Calculated properties

baddeleyite (zirconium oxide), Cl-Si pair (Cl_O–Si_Zr), charge 0, spin 1/2, on the O site with 3 Zr at a mean 2.09 Å, about C1 symmetry, nucleus: Zr with 7 O at 2.05 to 2.31 Å, 3.3 Å from the atom with the most spin / r²SCAN on HSE06 geometries (remark: hardly checked against measurements for such a metal; this charge is never the stable one; much of the isotropic part may be the PAW potential's error; the isotropic part is numerically unsure by about 3 MHz; the orbital term is left out, and may be large; the isotropic part lacks core polarization; in a test radical the isotropic part was over 25% off the all-electron value) / ⁹¹Zr isotropic hyperfine coupling constant 9.13 MHz